Calculated properties

| formula | system | method | remark | ¹¹⁵In nuclear quadrupole coupling constant (C_Q) [MHz] | asymmetry parameter of the nuclear quadrupole interaction |
|---|---|---|---|---|---|
| amorphous 2:2:1 indium-gallium-zinc oxide | In atom (bonded to 6 O at 2.10 to 2.41 Å), defect-free, melt-quenched sample 8 | r²SCAN | such values missed their lab check, which had only other elements; a learned potential made the glass; the sign means little, as η is near 1 | -138 | 0.97 |